Task: estimate the DFT (LDA) result for MgSiN₂ (R3̄m).
Answer: formation energy per atom -1.3 eV atom⁻¹

Task: estimate the DFT-PBE result for Y₂Ag₅Al (R3̄m).
Answer: formation energy per atom -0.3 eV atom⁻¹

Q: What does DFT-PBE give for GeSc2Se2Te2 (Imm2) (remark: doubtful: it includes the strain energy of another functional's geometry)?
A: The formation energy per atom is -1.0 eV atom⁻¹.

Task: estimate the DFT-PBE result for cubic NaWO₃.
Answer: formation energy per atom -2.2 eV atom⁻¹

Task: estimate the DFT-r2SCAN result for Cu₄SnP₁₀ (R3m) (remark: doubtful: it includes the strain energy of another functional's geometry).
Answer: formation energy per atom -0.2 eV atom⁻¹

Q: What does PET-MAD-S 1.6+D3(BJ) (machine-learned potential) give for Ga₃InN₄ (P3m1)?
A: The formation energy per atom is -0.5 eV atom⁻¹.

Q: What does SevenNet-0 (machine-learned potential) give for MnGe₃SSe₃ (R3m) (remark: doubtful: it relaxed to a cell whose proportions differ from the given one's by over 8%)?
A: The formation energy per atom is -0.2 eV atom⁻¹.

Q: What does MACE-MPA-0 (machine-learned potential) give for ScBN₂ (P4/mmm)?
A: The formation energy per atom is 0.0 eV atom⁻¹.

Q: What does AM05 give for Sb2Os2O7 (Fd-3m) (remark: doubtful: it includes the strain energy of another functional's geometry)?
A: The formation energy per atom is -1.0 eV atom⁻¹.

Task: estimate the PET-OMAD-S (machine-learned potential) result for TiHfCN (R3m).
Answer: formation energy per atom -1.5 eV atom⁻¹

Task: estimate the LAK result for cubic perovskite PbSnO3 (Pm-3m) (remark: doubtful: it includes the strain energy of another functional's geometry).
Answer: formation energy per atom -1.7 eV atom⁻¹

Task: estimate the DFT-PBE result for PdSe (Fm3̄m) (remark: doubtful: it includes the strain energy of another functional's geometry).
Answer: formation energy per atom -0.1 eV atom⁻¹

Task: estimate the MS2 result for InB₅N₂Sb₄ (P3m1) (remark: doubtful: it includes the strain energy of another functional's geometry).
Answer: formation energy per atom 0.5 eV atom⁻¹

Task: estimate the SevenNet-l3i5 (machine-learned potential) result for Hf3Zr2O4N (R3m).
Answer: formation energy per atom -2.1 eV atom⁻¹

Q: What does PBE+U give for LaAgVO₄ (P4/nmm)?
A: The formation energy per atom is -2.5 eV atom⁻¹.

Q: What does DFT (LDA) give for In₂GaAs₃ (Imm2)?
A: The formation energy per atom is -0.2 eV atom⁻¹.

Q: What does PET-OMat-S+D3(BJ) (machine-learned potential) give for HfZrCl₈ (P2)?
A: The formation energy per atom is -2.1 eV atom⁻¹.

Task: estimate the DFT-PBE result for Ag₃Cu₃Bi₂ (Pmm2).
Answer: formation energy per atom 0.1 eV atom⁻¹

Q: What does DFT-PBEsol give for KCuAgI₃ (Pmm2)?
A: The formation energy per atom is -0.7 eV atom⁻¹.

Task: estimate the DFT-PBE result for Zr₄CoSi (P4/mcc).
Answer: formation energy per atom -0.5 eV atom⁻¹

Q: What does PET-OMAD-S (machine-learned potential) give for PbCd5Se6 (P3m1)?
A: The formation energy per atom is -0.5 eV atom⁻¹.

Task: estimate the r²SCAN+D3(BJ) result for Mo₃SnS₈ (P6̄m2).
Answer: formation energy per atom -0.8 eV atom⁻¹

Q: What does PET-MAD-S 1.6 (machine-learned potential) give for MgPbF4 (Pmn21) (remark: doubtful: it includes the strain energy of another functional's geometry)?
A: The formation energy per atom is -3.1 eV atom⁻¹.

Task: estimate the DFT-PBEsol result for PbZn₄Se₃Te₂ (R3m).
Answer: formation energy per atom -0.4 eV atom⁻¹